DFT results

* single gas-phase pair of neutral Rb and Sr atoms, lowest-energy state found, separate α and β spatial orbitals: scalar-relativistic r2SCAN net number of unpaired spins at a separation of 0.3 Å 1, net number of unpaired spins at a separation of 0.35 Å 1, net number of unpaired spins at a separation of 0.4 Å 1, net number of unpaired spins at a separation of 0.45 Å 1, net number of unpaired spins at a separation of 0.5 Å 1, net number of unpaired spins at a separation of 0.6 Å 1